First-principles data

According to SevenNet-l3i5 (machine-learned potential), B2 AlCo [Pm-3m] (+2% uniaxial strain along [001], other dimensions held) has an E_strained − E_unstrained of 3.620 meV per atom and a uniaxial stress (tension positive) of 4.893 GPa.
According to vdW-DF-cx, half-Heusler NiScSb (+2.25% biaxial strain in the (001) plane, other dimensions held) has an E_strained − E_unstrained of 15.80 meV per atom and a ⟨σ_∥⟩ (tension positive) of 5.463 GPa.